Computed values

When TiSiO4 [P-42_1m] is calculated with SevenNet-0 (machine-learned potential), the arithmetic mean of the Voigt and Reuss shear moduli is 133.0 GPa, the aggregate Young's modulus Y (VRH) is 337.6 GPa, the elastic stiffness c11 is 317.1 GPa, the elastic stiffness c12 is 173.5 GPa, the elastic stiffness c13 is 180.5 GPa and the elastic stiffness c33 is 560.5 GPa.

When Ti3O5 (C2/m) is measured, a = 9.75, c = 9.44 Å (on the paper's own axes). When unstrained Ti3O5 (C2/m) is measured, the density is 4.24 g/cm³ (298 K). We ran DFT (r2SCAN) on Ti3O5 [C2/m] ((100)-plane biaxial strain: +1%) and found that its unit cell dimension a is 9.639 Å, its lattice parameter b is 3.869 Å, its c-axis length is 9.418 Å, its crystal density is 4.230 g cm⁻³, its average nearest-neighbor distance is 1.951 Å and its smallest first-neighbour distance of oxygen is 1.887 Å.

We ran DFT-PBEsol on FeCo6Pt [P4/mmm] (+1.5% biaxial strain in the (110) plane, other dimensions held) and found that its computed energy gap is 0.00 eV.

We ran DFT-PBE on ZrMo3Fe3Si6 [Cmm2] (at 20 GPa) (remark: not the ground state) and found that its average volume per atom is 13.1 Å^3/atom.

When a 2D sheet of CaH4CdO4 is calculated with DFT (r2SCAN), the computed energy gap is 3.49 eV.

When AgGaSeS [I2_12_12_1] (ε_biax = -3% in the (001) plane, all other strains zero) is calculated with DFT (r2SCAN), the average electron effective mass is 0.15 m₀.

When K2CdZnAs2 [P-6m2] is calculated with DFT-PBEsol (remark: doubtful: the cell is unstable against strain in DFT), the elastic stiffness c11 is 54.48 GPa, the elastic stiffness c12 is 70.56 GPa, the elastic stiffness c13 is 7.98 GPa, the elastic stiffness c33 is 31.75 GPa and the elastic stiffness c44 is 13.27 GPa.

When CaFeSi2O6 [C2/c] (-0.75% uniaxial strain along [001]) is calculated with DFT-PBEsol, the computed energy gap is 0.22 eV.

When MgGdEuP2 [Cmc2_1] is calculated with PBE+U, the unit cell dimension a is 4.129 Å, the lattice parameter b is 15.25 Å and the c-axis length is 7.702 Å.

We ran DFT-PBEsol on ZrPbS [P4/nmm] (at 1.5 GPa) and found that its dilatation ΔV/V is -1.524 %.

As measured, unstrained HfO2 (phase not stated) has an electronic permittivity of 4 (refractive index squared) and a refractive index of 2.08 (at 600 nm, 298 K). When polar orthorhombic HfO2 [Pca2_1] ((010)-plane biaxial strain: +2.4%) is calculated with DFT-PBEsol, the minimum optical phonon frequency ω_min at the Γ point (imaginary modes negative) is 114.6 cm⁻¹, the ε∞ (isotropic average) is 5.059 and the n∞ (orientational average) is 2.249.

When elpasolite Cs2LiLaBr6 is calculated with DFT (r2SCAN), the ΔHf is -2.23 eV atom⁻¹.